Computed values

Within r2SCAN meta-GGA, S at the Σ9 (114)[1$\bar{1}$0] symmetric tilt grain boundary in bcc Mo (interstitial solute, areal density 1.19 nm⁻²) is found to have a shortest S-Mo distance of 2.35 Å, a Bader charge of the S solute of -1.17 e and an expansion normal to the boundary, relative to the clean one of 0.13 Å.